As2Se3 (amorphous), one Ar atom, energetically preferred site in one glass model, centered 2.69 Å from the nearest atom of the unperturbed network, closest approach Ar–Se at 3.35 Å by PBE0-D3(BJ) on r2SCAN+rVV10 geometries (remark: not checked against measurements; a learned potential made the glass) → solution energy E_sol (gas-phase reference, negative = bound) -0.01 eV
interstitial O in amorphous InGaZnO4 (cooled at 3 K/ps), at a site where it rests at charge 0 as a peroxide ion, with O bonded to Zn at 2.08 Å, Ga at 2.20 Å, Zn at 2.21 Å, and O bonded to Ga at 1.93 Å, In at 2.20 Å by HSE06 (relaxed in HSE06) (remark: a learned potential made the glass; not checked against measurements, and a related check on crystals missed; one site in one model; includes a lasting rearrangement of the glass) → effective correlation energy U -0.63 eV
SiH3CH3* dissociation to SiH2CH3* + H* on the Ni/Si termination of NiSi(111), EtCp-precovered at 1.9 nm⁻², 1.54 nm² of surface per periodic cell by rev-vdW-DF2 (remark: this method missed its lab check on clean surfaces' barriers; no saddle was found on the path; it binds differently on the clean surface; the clean surface's cell may differ in width) → change in peak energy of the proposed reaction pathway from the clean surface, both referenced to the gas phase -0.13 eV
β-Si3N4(0001) with 6.0 NH2 and 6.0 NH per nm², band of the bend of CH bonded to two C and Ru (mixed with the C-C stretch of CH bonded to two C and Ru; the 2nd highest in wavenumber of 4 such; 2 modes per cell) at the reacting site after the step N-H* + RuCp2 → N-Ru(C5H5)* + CpH, 1.5 nm² cell by rev-vdW-DF2 (remark: not checked against measurements; the product may have lower forms) → IR intensity per cell from the dynamic dipole normal to the surface 0.2 km/mol
2×1-reconstructed diamond(001) surface, otherwise fully H-terminated, reaction C2H5* → H* + C2H4(g) (β-hydride elimination; the group's β H atom goes to the C atom that bore the alkyl) at the two atoms of one dimer (C-C2H5 and C-H), cell cross-section 1.01 nm² parallel to the surface by RPBE//r2SCAN+rVV10 (remark: not checked against measurements) → overall reaction energy, products separated 0.18 eV
gas-phase dissociative electron attachment e⁻ + AsH(NEt2)2 → AsH(NEt2)⁻ + NEt2 by B2GP-PLYP-D3(BJ)//ωB97X-D3(BJ) (remark: not checked against measurements) → 0 K thermochemical threshold energy 1.36 eV
one N atom on free-standing graphene with a divacancy rebuilt as three pentagons and three heptagons by r2SCAN+rVV10 (remark: barely checked against measurements) → binding energy at the most stable site (relative to the free atom, positive if bound) 3.72 eV, deepest-site binding energy relative to ½ N2 (negative if favourable) 1.05 eV, energy of the most stable site referenced to the pristine-sheet adatom -3.27 eV
an SnS-type monolayer of SiSe, in a form with the polar displacement along the diagonal, on its own relaxed lattice by DFT (LDA) (remark: not checked against measurements; the gap closes away from the polar form, so it's sensitive to the k-mesh; the gap closes, so it's sensitive to the k-mesh) → total energy minus that of the polar form 14.39 meV per 4-atom cell
diffusion of the pair of substitutional As and a vacancy on Si sites in bulk C11b MoSi2 by DFT-PBEsol (remark: not checked against measurements) → E_m 0.91 eV
reaction [Y(C3H3O4)(H2O)7]²⁺ ⇌ [Y(C3H2O4)(H2O)5]⁺ + 2 H2O + H⁺ in aqueous solution, ligand, in any protonation state: malonate by LC-ωPBE-D3(BJ)/SMD//B3LYP-D4 with no outer waters and a literature proton hydration energy (remark: the same calculation in ωB97M-V/SMD missed its lab check; the method's mean absolute error on like measurements is 4.1 log units) → −log K_a at 25 °C -0.2
MeOH adsorbed on α-quartz SiO2(10-10) with 7.6 vicinal silanols per nm², coverage 0.76 × 10¹⁴ cm⁻², molecular state by r2SCAN+rVV10 → E_def(surface) 0.25 eV, deformation energy of the adsorbate 0.02 eV, adsorbate-surface interaction energy relative to the deformed fragments -1.02 eV, ΔE_c,nl on adsorption (nonlocal dispersion term) -0.15 eV, ΔZPE_ads 0.07 eV, ω_max of the adsorbate (harmonic) 3489 1/cm
GaSb (space group F-43m), stretched along [111], otherwise unconstrained by DFT (r2SCAN) (remark: past the first instability in r2SCAN) → smallest Christoffel matrix eigenvalue ρv² over all directions at 15% tensile strain 0.7 GPa
O interstitial near the amorphous La2O3/amorphous SiO2 interface, d = 3.2 Å from interface 1 into a-La2O3, first shell: 4 La / 1 O (charge +2), 4 La (charge -2) by DFT (r2SCAN) (remark: one site in one model; includes a wider rearrangement of the stack; the defect moves or rebonds away from this site; not converged with the cell's size; its depth differs with its charge; the same calculation in HSE06 missed its lab check) → ε(+2/-2) − E_VBM, a-La2O3 0.81 eV
entrance-channel complex of the gas-phase MoOCl4 + CH3SH → MoO(CH3S)Cl3 + HCl protolysis, 2S+1 = 1 by ωB97M-V//ωB97X-D3(BJ) (remark: not checked against measurements) → relative enthalpy ΔH at 298 K (isolated reactants taken as zero) -50.6 kJ/mol
amorphous In-Ga-Zn oxide (In:Ga:Zn = 5:1:3), O atom (bonded to 3 In and 1 Zn; 3.72 Å from the defect) at interstitial H (charge -1; as a hydroxyl; nearest metals Zn at 2.4 Å, Zn at 2.5 Å, In at 2.7 Å, In at 3.0 Å and Zn at 3.1 Å) by LAK on r2SCAN geometries (remark: such values missed their lab check; a learned potential made the glass; it may ionize in a larger cell; metals trap two of the electrons, and in HSE06 such forms are almost never as stable as charge +1) → oxygen-17 quadrupolar coupling C_Q 1.58 MHz
H-covered Si(001)-2×1, reaction Ga(CH3)3(g) + H* → Ga(CH3)2* + CH4(g) (exchange with a surface group; the two bonds swap partners) at a surface Ge atom next to Ge, 2.36 nm² cell by transition-state theory on HSE06-D3(BJ)//r2SCAN+rVV10 (remark: not checked against measurements) → log10 of the first-order rate constant in s⁻¹ for barrier crossing from the adsorbed state at 800 °C 7.6, log10 of the first-order rate constant in s⁻¹ for barrier crossing from the adsorbed state at 1000 °C 8.3
a-InGaO (In:Ga = 2:1), O atom (bonded to 2 In and 1 Ga; 3.20 Å from the defect) at interstitial H (charge +1; as a hydroxyl; nearest metals In at 2.5 Å, In at 2.7 Å, In at 2.7 Å, In at 2.8 Å and In at 2.9 Å) by DFT (r2SCAN) (remark: not checked against measurements; a learned potential made the glass; without the cell's charged background, about 0.2 eV higher per unit of positive charge; with the core hole its sign may differ) → O 1s binding energy shift in the initial-state approximation, relative to the O mean in the pristine film 0.06 eV, initial-state ΔBE(O 1s) vs. the same atom without the defect 0.06 eV
bixbyite In2O3 (space group Ia-3), Tc on In's site, on the In site with 6 O neighbours at a mean 2.19 Å, net spin 2 μB at charge +2 and 3 μB at charge +1, in a metastable form at charge +1 by DFT (r2SCAN) (remark: the host also self-traps holes; such energies were too low in their lab check) → vertical photoluminescence energy for hole capture at charge +1 0.21 eV
amorphous In-Ga-Zn-O (In:Ga:Zn = 4:1:1), In atom (with a share of the trapped electrons; neighbours O at 2.08, 2.10, 2.12 and 2.22 Å; nearest metal In at 2.99 Å; 1.99 Å from the defect) at an O vacancy with one H 2.5 Å away (charge -1; as H on metal; the missing O was bonded to 4 In; the metals nearest to the vacant site are In at 1.9 Å, In at 2.0 Å, In at 2.0 Å, In at 2.4 Å and In at 3.7 Å) by LAK on r2SCAN geometries (remark: such values missed their lab check, which had only other elements; a learned potential made the glass; the structure isn't a minimum in HSE06; it may ionize in a larger cell; metals trap two of the electrons, and in HSE06 such forms are almost never as stable as charge +1; includes a lasting rearrangement of the glass) → QCC C_Q for In-115 168 MHz, quadrupolar asymmetry parameter η_Q 0.79
Ti2N (space group P42/mnm), vacancy-mediated migration of Fe, occupying the Ti lattice site, associated with a missing Ti atom by optB86b-vdW on r2SCAN geometries (remark: the same calculation in r2SCAN missed its lab check) → Q at fixed vacancy concentration 1.80 eV
GaN, In substitutional on Ga next to a Li substitutional on Ga (InGa–LiGa), charge -1, spin 1/2, about Cs symmetry, nucleus: N with 2 Ga at 1.88 Å, 1 Li at 1.95 Å and 1 In at 2.08 Å, 3.24 Å from the atom with the most spin by hybrid DFT (HSE06) → p-projected spin magnetization within the atom's PAW sphere 0.032 electrons
H at an interstitial site in amorphous Sn-Zn oxide (Sn:Zn = 1:1 at. ratio), mean over sites, E_F = E_c, versus ½H2 by HISS (remark: a learned potential made the glass; not checked against measurements) → defect formation energy, q = +1 -0.57 eV, formation energy E_form at net charge -1, using only hydride-type structures at net charge -1 0.82 eV
oxygen vacancy near the a-HfO2/a-SiO2 interface (model 2), 0.3 Å into the amorphous HfO2 from interface 1, total charge 0, reaction: the O vacancy + H2 → 2 H on its cations by hybrid DFT (HSE06) (remark: one path at one site in one model; the H2 is bound to the site; may include a change elsewhere in the stack; the start is hardly a minimum; not checked against measurements) → forward activation energy 0.03 eV, energy of reaction (final minus initial state) -1.31 eV
regular Si-Si bond near the SiO2/Si0.75Ge0.25(001) interface with Si0.75Ge0.25 strained to Si, 1.6 Å into the Si0.75Ge0.25 from interface 1, total charge 0, reaction: Si-Si + H2S → Si-SH + H-Si by RPBE (remark: one path at one site in one model; an end point may not be fully relaxed; more than one step, with one saddle converged; not checked against measurements) → energy of the transition state with respect to the neutral site plus free H2S 3.67 eV